{"formula": "Sc2AlInO6", "sg": "R3", "xc": "PBE", "mass density [g cm⁻³]": 4.814, "mean nearest-neighbour (NN) spacing [Å]": 1.995, "a [Å]": 5.260, "lattice parameter c [Å]": 14.15, "mean interatomic distance between indium and its 6 nearest neighbouring atoms [Å]": 2.225, "mean interatomic distance between aluminum and its 6 nearest neighbouring atoms [Å]": 1.963}
{"formula": "Sc2TaNbO8", "sg": "C222", "xc": "PBEsol", "mass density [g cm⁻³]": 5.202, "mean nearest-neighbour (NN) spacing [Å]": 1.988, "a [Å]": 5.551, "b lattice parameter [Å]": 10.19, "lattice parameter c [Å]": 5.551, "mean interatomic distance between tantalum and its 6 nearest neighbouring atoms [Å]": 1.984}
{"formula": "Ta5Sb2As2", "sg": "C2/m", "xc": "PBEsol", "mass density [g cm⁻³]": 12.60, "mean nearest-neighbour (NN) spacing [Å]": 2.674, "a [Å]": 14.04, "b lattice parameter [Å]": 3.429, "lattice parameter c [Å]": 9.684, "lattice angle β of the conventional cell [°]": 132.8}
{"formula": "SiGeO4", "sg": "P1", "xc": "PBEsol", "mass density [g cm⁻³]": 2.529, "a [Å]": 4.992, "b lattice parameter [Å]": 7.177, "mean interatomic distance between silicon and its 4 nearest neighbouring atoms [Å]": 1.631}
{"formula": "Hf2TiGeO8", "sg": "P2", "xc": "PBE", "mass density [g cm⁻³]": 6.583, "mean nearest-neighbour (NN) spacing [Å]": 1.945, "a [Å]": 5.465, "b lattice parameter [Å]": 5.478, "lattice parameter c [Å]": 5.775, "lattice angle β of the conventional cell [°]": 118.0}
{"formula": "Cd4Se3S", "sg": "P-43m", "xc": "PBEsol", "mass density [g cm⁻³]": 5.455, "mean nearest-neighbour (NN) spacing [Å]": 2.577, "a [Å]": 6.025, "mean interatomic distance between selenium and its 4 nearest neighbouring atoms [Å]": 2.631, "mean interatomic distance between sulfur and its 4 nearest neighbouring atoms [Å]": 2.545}
{"formula": "InGaPAs", "sg": "Cm", "xc": "PBEsol", "mass density [g cm⁻³]": 5.019, "mean nearest-neighbour (NN) spacing [Å]": 2.435, "a [Å]": 13.56, "b lattice parameter [Å]": 4.079, "lattice parameter c [Å]": 7.056, "lattice angle β of the conventional cell [°]": 100.0}
{"formula": "InGaAlN3", "sg": "P21", "xc": "PBEsol", "mass density [g cm⁻³]": 5.738, "mean nearest-neighbour (NN) spacing [Å]": 1.944, "a [Å]": 5.662, "b lattice parameter [Å]": 5.274, "lattice parameter c [Å]": 5.667, "lattice angle β of the conventional cell [°]": 119.9}
{"formula": "AlB3N4", "sg": "P6_3mc", "xc": "r²SCAN", "mass density [g cm⁻³]": 3.436, "mean nearest-neighbour (NN) spacing [Å]": 1.617, "a [Å]": 5.430, "lattice parameter c [Å]": 4.369, "mean interatomic distance between aluminum and its 4 nearest neighbouring atoms [Å]": 1.814, "mean interatomic distance between boron and its 4 nearest neighbouring atoms [Å]": 1.606}
{"formula": "Sn3Si3Ge2", "sg": "Cm", "xc": "r²SCAN", "mass density [g cm⁻³]": 4.669, "mean nearest-neighbour (NN) spacing [Å]": 2.515, "a [Å]": 15.62, "b lattice parameter [Å]": 4.155, "lattice parameter c [Å]": 7.231, "lattice angle β of the conventional cell [°]": 117.4}
{"formula": "AlInO3", "sg": "R3c", "xc": "PBE", "mass density [g cm⁻³]": 5.977, "mean nearest-neighbour (NN) spacing [Å]": 1.951, "a [Å]": 5.199, "lattice parameter c [Å]": 13.52, "mean interatomic distance between indium and its 6 nearest neighbouring atoms [Å]": 2.214, "mean interatomic distance between aluminum and its 6 nearest neighbouring atoms [Å]": 1.960}
{"formula": "Pb3Sn2SeSTe3", "sg": "C2", "xc": "PBEsol", "mass density [g cm⁻³]": 7.491, "mean nearest-neighbour (NN) spacing [Å]": 3.016, "a [Å]": 7.623, "b lattice parameter [Å]": 21.98, "lattice parameter c [Å]": 7.618, "lattice angle β of the conventional cell [°]": 110.0}